DFT results

1. tetragonal ReTaW [I4mm]: DFT-r2SCAN cell volume per atom 16 Å3/atom
2. CdI2-type Se2Sn: r²SCAN+rVV10 E_form -0.4 eV per atom; vs expt.: formation enthalpy -124.7 kJ/mol (298 K)